Compound  Space group  Case  Method  Remark  Result
YScTa₂O₈  C2  +1.5% biaxial strain in the (001) plane, other dimensions held  PBE  -  nearest-neighbor distance averaged over all atoms 1.973 angstrom; min. O–1NN distance 1.892 angstrom; first-shell O bond distance (max.) 1.977 angstrom
TaIrAl₂  I-4m2  +2.4% uniaxial strain along [110], other dimensions held  PBEsol  -  nearest-neighbor distance averaged over all atoms 2.733 angstrom; min. Al–1NN distance 2.733 angstrom; first-shell Al bond distance (max.) 2.814 angstrom
WRuO₄  Cmmm  -2.25% biaxial strain in the (100) plane, other dimensions held  PBEsol  -  nearest-neighbor distance averaged over all atoms 1.919 angstrom; min. O–1NN distance 1.916 angstrom; first-shell O bond distance (max.) 1.996 angstrom
V₆CN₅  P2/m  +2% biaxial strain in the (001) plane, other dimensions held  r2SCAN  -  nearest-neighbor distance averaged over all atoms 2.056 angstrom; min. N–1NN distance 2.063 angstrom; first-shell N bond distance (max.) 2.156 angstrom
Al₂Pt  Fm-3m  on the lattice of Al2Cu  PBEsol  -  nearest-neighbor distance averaged over all atoms 2.485 angstrom; mean distance d_avg of the 8 nearest atoms from the Pt site 2.485 angstrom
Hf₂RuNi  P4/mmm  +2% biaxial strain in the (001) plane, other dimensions held  PBEsol  -  nearest-neighbor distance averaged over all atoms 2.781 angstrom; min. Ru–1NN distance 2.800 angstrom; first-shell Ru bond distance (max.) 2.800 angstrom
MnTiCl6  -  sheet, +2.4% biaxial strain in its plane  PBEsol  -  nearest-neighbor distance averaged over all atoms 2.368 angstrom; thickness t measured between outermost atomic centres 2.714 angstrom; min. Ti–1NN distance 2.351 angstrom; first-shell Ti bond distance (max.) 2.351 angstrom
Al3P2As  C222  +2.4% biaxial strain in the (001) plane, other dimensions held  PBEsol  -  nearest-neighbor distance averaged over all atoms 2.425 angstrom; min. Al–1NN distance 2.412 angstrom; first-shell Al bond distance (max.) 2.479 angstrom
V₂O₅  I4/mmm  on the lattice of Ta2O5  PBE  -  nearest-neighbor distance averaged over all atoms 1.921 angstrom; mean distance d_avg of the 5 nearest atoms from the V site 1.932 angstrom
CsAuBr₃  I4/mmm  on the lattice of CsAuI3  r2SCAN  -  nearest-neighbor distance averaged over all atoms 2.814 angstrom; d_avg (Br site to first-shell neighbours) 2.462 angstrom
Zr₂TlC MAX phase  -  +3% biaxial strain in the (11-20) plane, other dimensions held  PBEsol  -  nearest-neighbor distance averaged over all atoms 2.537 angstrom; min. C–1NN distance 2.298 angstrom; first-shell C bond distance (max.) 2.333 angstrom
PdInSn₂  P-3m1  +2.4% biaxial strain in the (10-10) plane, other dimensions held  PBEsol  -  nearest-neighbor distance averaged over all atoms 2.786 angstrom; min. Pd–1NN distance 2.776 angstrom; first-shell Pd bond distance (max.) 2.809 angstrom
B₄N₃P  Pmm2  +3.6% uniaxial strain along [010], other dimensions held  PBEsol  -  nearest-neighbor distance averaged over all atoms 1.650 angstrom; min. N–1NN distance 1.591 angstrom; first-shell N bond distance (max.) 1.704 angstrom
layered perovskite Sr₂MoO₄  I4/mmm  +2.4% uniaxial strain along [100], other dimensions held  PBEsol  -  nearest-neighbor distance averaged over all atoms 2.129 angstrom; min. Mo–1NN distance 1.939 angstrom; first-shell Mo bond distance (max.) 2.095 angstrom
In₂SiGeO₇  Cm  on the lattice of Y2SiGeO7  r2SCAN  -  nearest-neighbor distance averaged over all atoms 1.790 angstrom; mean distance d_avg of the 6 nearest atoms from the In site 2.253 angstrom
K₂OsCl₅Br  I4mm  +3% biaxial strain in the (001) plane, other dimensions held  PBE  -  nearest-neighbor distance averaged over all atoms 2.653 angstrom; min. Cl–1NN distance 2.354 angstrom; first-shell Cl bond distance (max.) 2.360 angstrom
KCuH₃  I4/mcm  -2.4% uniaxial strain along [110]  PBEsol  doubtful: the cells may differ in a second way, such as a distortion that only some of them made, so their differences needn't come from the stated change  nearest-neighbor distance averaged over all atoms 1.816 angstrom
SnAs₂Se₂Te₂  -  2D form, on the lattice of SnSb2Se2Te2  rVV10  -  nearest-neighbor distance averaged over all atoms 2.890 angstrom; thickness t measured between outermost atomic centres 10.38 angstrom; mean distance d_avg of the 6 nearest atoms from the As site 2.932 angstrom
Nb₄AsP₃  Pmm2  +2% biaxial strain in the (001) plane, other dimensions held  r2SCAN  -  nearest-neighbor distance averaged over all atoms 2.577 angstrom; min. Nb–1NN distance 2.556 angstrom; first-shell Nb bond distance (max.) 2.648 angstrom
2H-MoTe₂  P6₃/mmc  +2% biaxial strain in the (0001) plane, other dimensions held  rev-vdW-DF2  -  nearest-neighbor distance averaged over all atoms 2.746 angstrom; min. Te–1NN distance 2.746 angstrom; first-shell Te bond distance (max.) 2.746 angstrom
WMoN2  P-3m1  +2% biaxial strain in the (10-10) plane, other dimensions held  PBEsol  -  nearest-neighbor distance averaged over all atoms 2.192 angstrom; min. Mo–1NN distance 2.203 angstrom; first-shell Mo bond distance (max.) 2.208 angstrom
NbMnPb  P-62m  on the lattice of NbMnGe  PBEsol  -  nearest-neighbor distance averaged over all atoms 2.486 angstrom; mean distance d_avg of the 9 nearest atoms from the Pb site 2.540 angstrom
Sr2HfTiO6  Fm-3m  -  r2SCAN  doubtful  nearest-neighbor distance averaged over all atoms 2.140 angstrom
SiO2  P6222  +1.6% biaxial strain in the (11-20) plane, other dimensions held  PBE  -  nearest-neighbor distance averaged over all atoms 1.635 angstrom; min. Si–1NN distance 1.633 angstrom; first-shell Si bond distance (max.) 1.637 angstrom
W₄SeS₇  Cm  -3% biaxial strain in the (100) plane, other dimensions held  r²SCAN+D3(BJ)  -  nearest-neighbor distance averaged over all atoms 2.394 angstrom; min. Se–1NN distance 2.505 angstrom; first-shell Se bond distance (max.) 2.507 angstrom
VS₂  -  2D form  PBE  -  nearest-neighbor distance averaged over all atoms 2.359 angstrom; thickness t measured between outermost atomic centres 2.946 angstrom; a-axis length 3.191 angstrom; mean distance d_avg of the 6 nearest atoms from the V site 2.359 angstrom
SnLa2TiO6  R-3  on the lattice of ZnLa2TiO6  r2SCAN  -  nearest-neighbor distance averaged over all atoms 2.012 angstrom; mean distance d_avg of the 6 nearest atoms from the Sn site 2.197 angstrom
ZrSi₅N₈  Pm  +3% biaxial strain in the (010) plane, other dimensions held  PBE  -  nearest-neighbor distance averaged over all atoms 1.794 angstrom; min. Si–1NN distance 1.729 angstrom; first-shell Si bond distance (max.) 1.894 angstrom
antiperovskite Ni₃ZnN  -  on the lattice of Mn3ZnN  PBE  -  nearest-neighbor distance averaged over all atoms 2.048 angstrom; mean distance d_avg of the 2 nearest atoms from the Ni site 1.892 angstrom
LiBe₂SiGe  P4/nmm  -1.5% biaxial strain in the (001) plane, other dimensions held  PBE  -  nearest-neighbor distance averaged over all atoms 2.363 angstrom; min. Be–1NN distance 2.188 angstrom; first-shell Be bond distance (max.) 2.377 angstrom
Cs₂FBr  P4/mmm  on the lattice of Tl2FBr  PBEsol  -  nearest-neighbor distance averaged over all atoms 3.105 angstrom; mean distance d_avg of the 6 nearest atoms from the Cs site 3.109 angstrom
orthorhombic Ru₂Si₃  -  +1.8% shear strain between [001] and [100]  PBEsol  -  nearest-neighbor distance averaged over all atoms 2.345 angstrom; min. Si–1NN distance 2.312 angstrom; first-shell Si bond distance (max.) 2.825 angstrom